First-principles data

the Nb + Cs system (two neutral atoms in free space) (ΔE = E<sub>pair</sub> − ΣE_atom, lowest electronic state identified) was studied in scalar-relativistic MP2 (remark: not checked against measurements), where its interaction energy at a separation of 0.8 Å equals 648.9 eV, its interaction energy at a separation of 0.9 Å equals 417.2 eV, its interaction energy at a separation of 1 Å equals 278.3 eV, its interaction energy at a separation of 1.1 Å equals 188.0 eV, its interaction energy at a separation of 1.2 Å equals 127.6 eV and its interaction energy at a separation of 1.3 Å equals 87.76 eV.
Within r2SCAN meta-GGA, a complex of Si-site B and an O vacancy in α-quartz SiO<sub>2</sub> (total magnetization (μB): 0 for q = +1, 1 for q = 0, metastable minimum for q = 0) (remark: from an extrapolated curve; such values missed their lab check) is found to have a relaxation energy in charge state 0, from the equilibrium geometry of charge state +1 of 3.41 eV.
Cd on Si's site in GeSi3 (P-4m2) (an ordered alloy, on the 2g site with 2 Si + 2 Ge neighbours at a mean 2.38 Å) was studied in DD-RSH-CAM (remark: a charge may not be stable; may be too deep; this method missed its lab check), where its transition level ε(−/2−) measured from the VBM equals 0.76 eV and its transition level ε(−/2−) measured down from the CBM equals 0.13 eV.
Bis(ethylbenzene)molybdenum adsorbed on a full inhibitor layer of butylphosphonic acid (bound by BuPO3H2 + OH* → PC4H10O3* + H2O; 5.4 per nm²) on non-crystalline Al<sub>2</sub>O<sub>3</sub> with 7.2 surface OH groups per square nanometer (slab cell with a surface area of 1.11 nm²) was studied in r²SCAN+rVV10 (remark: not checked against measurements; crowded by its periodic images; one patch of a glass that a learned potential made; the reference layer relaxed to a lower form; the slab has a lower form), where its adsorption energy for molecular (undissociated) adsorption, negative if favourable equals -0.78 eV.
Within HSE06 hybrid DFT, a Ga dangling bond with two As and one O back-bond near the Al<sub>2</sub>O<sub>3</sub>/cation-terminated In<sub>0.5</sub>Ga<sub>0.5</sub>As(001) interface (In<sub>0.5</sub>Ga<sub>0.5</sub>As side, 0.4 Å from interface 1, i.e. the upper (001) face of In<sub>0.5</sub>Ga<sub>0.5</sub>As with cation termination meeting Al<sub>2</sub>O<sub>3</sub>) (remark: one site in one model; one charge is only metastable; this method failed its lab check on Si and SiC) is found to have a thermodynamic charge transition level ε(+1/0) referenced to the In<sub>0.5</sub>Ga<sub>0.5</sub>As valence band maximum of 0.85 eV and a thermodynamic charge transition level ε(0/-1) referenced to the In<sub>0.5</sub>Ga<sub>0.5</sub>As valence band maximum of 0.95 eV.
The etch step (*Si)SiF3 + HCl(g) → *SiH + SiClF3(g) (HCl breaking the last Si-Si back bond) on H-terminated Si(111) (one H per surface Si atom) (1.15 nm² slab model) was studied in HSE06-D3(BJ)//r²SCAN+rVV10 with a ωB97M-V cluster correction (remark: not checked against measurements), where its reactant adsorption energy (negative if bound) equals -0.19 eV, its reaction energy ΔE<sub>r</sub> (free reactants → free products) equals -0.64 eV, its ΔE (separated reactants → adsorbed products) equals -0.86 eV and its desorption energy of the gas-phase product equals 0.23 eV.
gaseous CH2CHO (name: vinoxy radical) was studied in ωB97M-V//ωB97X-D3(BJ), where its contribution of oxygen 2p atomic orbitals to the molecular orbital that loses an electron on vertical ionization equals 79 %, its contribution of hydrogen 1s atomic orbitals to the molecular orbital that loses an electron on vertical ionization equals 11 %, its contribution of carbon 2p atomic orbitals to the molecular orbital that loses an electron on vertical ionization equals 6 % and its root-mean-square radius of the orbital emptied on vertical ionisation equals 1.2 Å.
Within PBE0-D3(BJ), gaseous [Re(CO)5]2 is found to have a shortest centre–ligand Re–C bond length of 1.927 Å, a maximum Re-C distance between the central atom and its ligands of 1.989 Å, an intrinsic atomic orbital partial charge on the central rhenium of 0.36 e, a central-atom Re charge from Bader charge analysis of 1.14 e and a central atom–central atom distance of 3.078 Å.
Hf<sub>0.5</sub>Zr<sub>0.5</sub>O<sub>2</sub> with the monoclinic P21/c structure, Sm acceptors on 6.25% of the cation sublattice, O-site vacancies (1.56%) providing charge compensation (cell and ions relaxed to zero stress, single Hf<sub>15</sub>Zr<sub>15</sub>Sm<sub>2</sub>O<sub>63</sub> SQS cell) was studied in r2SCAN meta-GGA (remark: not checked against measurements), where its average high-frequency dielectric constant ε<sub>∞</sub> equals 4.63.
the gas-phase dissociative ionization e⁻ + AlMe(OAc) → Al(OAc) + CH3⁺ + 2 e⁻ was studied in r²SCAN-D4//ωB97X-D3(BJ) (remark: not checked against measurements), where its 0 K thermochemical threshold energy equals 12.17 eV.
Within rev-vdW-DF2//r²SCAN+rVV10, BuOH adsorbed on amorphous HfO2 with 6.7 OH per nm² (coverage 0.84 per nm², intact) (remark: not checked against measurements; one small patch, and a learned potential made the glass) is found to have an adsorption energy (negative if bound) of -1.21 eV.
A freestanding 0.95-nm-thick (111)-oriented thin film of Ag (Fm-3m) (4 ML, T = 300 K, I ∥ [10-1]) was studied in PBEsol + non-self-consistent spin-orbit coupling on rescaled r²SCAN geometries (remark: not checked against measurements), where its ballistic conductance per unit width at E − E<sub>F</sub> = -0.2 eV equals 11.3 G₀/nm, its ballistic conductance per unit width at E − E<sub>F</sub> = -0.1 eV equals 11.6 G₀/nm, its ballistic conductance per unit width at E − E<sub>F</sub> = +0.1 eV equals 11.5 G₀/nm and its ballistic conductance per unit width at E − E<sub>F</sub> = +0.2 eV equals 11.6 G₀/nm.
Within r²SCAN on r²SCAN+rVV10 geometries, a Cl atom (in Cl3OW; bonded to W, and to Ru of the surface) of reacted WOCl4 (split into Cl3OW (on Al and Ru) and Cl (on Al and Ru)) on bare RuAl(110) (coverage 1.00 per nm²) (remark: other products may be lower) is found to have a ground-state partial charge on Cl from Bader analysis of -0.48 e, a final-state partial charge on Cl from Bader analysis, including the charge of the core hole of -0.01 e and an extra electrons in the adsorbate's Bader volumes with the core hole relative to the ground state (overestimate of charge transfer) of 0.72.
B20 RhSi (P213) (r2SCAN structure) was studied in HSE06 + Boltzmann transport with a constant mean free path (remark: the same calculation in r2SCAN missed its lab check; the mean Hall coefficient's sign depends on the scattering that is assumed), where its apparent Hall density at T = 295 K based on the magnitude of the average R<sub>H</sub> equals 0.768 ×10²² cm⁻³ and its Hall mobility at 295 K normalized to a 1 nm mean free path equals 0.870 cm²/Vs.
An O atom (bonded to 4 In; 3.58 Å from the defect) at interstitial H (charge -1; as a hydroxyl; nearest metals In at 2.5 Å, In at 2.5 Å, In at 2.8 Å, In at 3.0 Å and In at 3.1 Å) in amorphous indium gallium oxide with an atomic In:Ga ratio of 3:1 was studied in HSE06 on r²SCAN geometries (remark: such values missed their lab check; a learned potential made the glass; it may ionize in a larger cell; metals trap two of the electrons, and in HSE06 such forms are almost never as stable as charge +1; includes a lasting rearrangement of the glass), where its C_Q (e²qQ/h) of ¹⁷O equals 3.11 MHz.
Within a collision-limit estimate on ωB97M(2)//PBE0-D3(BJ), the gas-phase reaction ReBr(CO)5 → ReBr(CO)4 + CO (remark: not checked against measurements) is found to have a log10 of an upper bound on the high-pressure rate constant in s⁻¹ at 200 °C of 3.5, a log10 of an upper bound on the high-pressure rate constant in s⁻¹ at 300 °C of 6.1 and a log10 of an upper bound on the high-pressure rate constant in s⁻¹ at 400 °C of 7.9.
A full inhibitor layer of aniline (bound by aniline → C6H6N* + H*, opening a bond of the surface) on amorphous Si<sub>3</sub>N<sub>4</sub> surface with 4.3 F atoms and 4.3 NH groups per nm² (1.16 nm² surface unit cell, packing density 3.4 molecules/nm²) was studied in HSE06-D3(BJ)//r²SCAN+rVV10 (remark: r2SCAN+rVV10 missed its lab check on layers' densities and losses; one patch of a glass that a learned potential made; the slab has a lower form; this layer may not form), where its reaction energy per molecule, averaged over the layer equals -1.26 eV and its reaction energy of putting back the most weakly held molecule equals -0.92 eV.
Within transition-state theory on r²SCAN+rVV10, the reaction Ti(NMe2)4 → C8H23N4Ti* + H* (by C-H scission; Ti(NMe2)4 = tetrakis(dimethylamido)titanium) at a full inhibitor layer of acetic acid (bound by AcOH → C2H3O2* + ½ H2; 7.6 per nm²) on pristine Ru(0001) (lateral cell area 1.57 nm², under 10 Pa of gas) (remark: not checked against measurements; from a constrained structure, not a true saddle; the final products' energy is unknown; the inhibitors move aside, over an unknown barrier; with estimated vibrations) is found to have a common logarithm of the net per-site reaction rate in s⁻¹ at 150 °C, competition from other reactions ignored of -45.3, a common logarithm of the net per-site reaction rate in s⁻¹ at 250 °C, competition from other reactions ignored of -38.0 and a common logarithm of the net per-site reaction rate in s⁻¹ at 350 °C, competition from other reactions ignored of -32.9.
Within r²SCAN with semicore states, an In atom (bonded to 6 O at 2.11 to 2.23 Å) in amorphous InGaZnO_x (In/Ga/Zn molar ratio 3/2/1) (pristine structure from quench run 2) (remark: such values missed their lab check, which had only other elements; a learned potential made the glass) is found to have a ¹¹⁵In NQCC (C_Q) of -130 MHz.
Within HSE06 hybrid DFT, a Zn vacancy in zincite (ZnO) (charge -1, spin 1/2, about Cs symmetry, nucleus: Zn with 4 O at 1.92 to 2.01 Å, 2.01 Å from the atom with the most spin) is found to have an eQV_zz/h (⁶⁷Zn) of 16.8 MHz, a quadrupolar asymmetry parameter η<sub>Q</sub> of 0.28, a Voronoi spin population of the atom of 0.007 electrons, a l = 0 projected spin population in the atom's PAW sphere of -0.004 electrons, a local p-channel spin population (PAW-sphere projection) of -0.007 electrons and a d contribution to the site's PAW-sphere spin magnetisation of 0.019 electrons.
Within r²SCAN+rVV10, ZrO<sub>2</sub> with the monoclinic P21/c structure and dual cation substitution by Ga (6.25%) and Nb (6.25%) (cell and ions relaxed to zero stress, single Zr<sub>28</sub>Ga<sub>2</sub>Nb<sub>2</sub>O<sub>64</sub> SQS cell) is found to have a mean Z* of Ga of 3.69 e, a mean Z* of Zr of 5.31 e, a mean Z* of Nb of 6.33 e and a mean Z* of O of -2.64 e.
the reaction SiH4* + Cl* → SiH3* + HCl* on Si-terminated C54-TiSi2(111) was studied in r²SCAN+rVV10//rev-vdW-DF2 (remark: the same calculation in rev-vdW-DF2 missed its lab check; a pose with a barely broken bond is lower), where its E<sub>a</sub> relative to separately adsorbed reactants equals 0.96 eV.
a single Cu adatom at a close-packed step of fcc Co(100) was studied in r²SCAN+rVV10 (remark: this method missed its lab check on metal adatoms), where its adsorption energy at the step foot, relative to the free atom (negative = bound) equals -4.019 eV.
Within detailed balance with unit sticking on RPBE//rev-vdW-DF2, Ir(EtCp)(chd) adsorbed on Ir(211) (chd: 1,3-cyclohexadiene) (remark: the same calculation in rev-vdW-DF2 missed its lab check on binding energies) is found to have a lg(k<sub>des</sub>/s⁻¹) at T = 200 °C of -1.3, a lg(k<sub>des</sub>/s⁻¹) at T = 300 °C of 2.3 and a lg(k<sub>des</sub>/s⁻¹) at T = 400 °C of 4.8.